Calculations on the reaction O-[C3H9Si]* + MoCp2H2 → O-MoH(C5H5)2* + [C3H9Si]H (MoCp2H2 = bis(cyclopentadienyl)dihydridomolybdenum) at a full inhibitor layer of (dimethylamino)trimethylsilane (bound by SiMe3(NMe2) + H* → SiC3H9* + C2H7N; 2.7 per nm²) on amorphous Al2O3 surface bearing 7.2 OH groups per nm² (supercell area 1.11 nm², p_gas = 10 Pa) with transition-state theory on optB88-vdW//r2SCAN+rVV10 (remark: not checked against measurements; from a constrained structure, not a true saddle; one patch of a glass that a learned potential made; the slab has a lower form; with estimated vibrations) yield a log10 of the net rate per site in s⁻¹, ignoring competing reactions (150 °C) of -31.9, a log10 of the net rate per site in s⁻¹, ignoring competing reactions (250 °C) of -26.0 and a log10 of the net rate per site in s⁻¹, ignoring competing reactions (350 °C) of -21.9.
Calculations on an O atom (bonded to 1 H at 0.96 Å and 1 Si at 1.61 Å with an angle of 118°; 1.1 Å into the amorphous SiO2 from the interface) in a stack of a-SiO2 on monolayer MoS2 with HSE06 ΔSCF on HSE06+D3(BJ) geometries (remark: atoms' shifts narrowly missed their lab check; one small model of the interface) yield a core-level O 1s binding-energy shift (relative to the mean line inside the amorphous SiO2) of -0.60 eV.
With r2SCAN + a Boltzmann size-effect model, we obtain for β′-CuZn (single-crystalline, (111) top surface, I ∥ [10-1], specularity parameter p = 0 at all surfaces) (remark: not checked against measurements; its bulk resistivity comes from a calculation that missed its lab check) a thin-film resistivity at 295 K (5 nm thick) of 12.0 μΩ cm, a thin-film resistivity at 295 K (10 nm thick) of 7.98 μΩ cm and a thin-film resistivity at 295 K (20 nm thick) of 5.84 μΩ cm.
Calculations on the gas-phase dissociative electron attachment e⁻ + AlMe2(OEt) → AlMe2⁻ + OEt with r2SCAN-D4//ωB97X-D3(BJ) (remark: not checked against measurements; a structure keeps a stray imaginary mode) yield a thermochemical threshold energy at 0 K of 3.97 eV.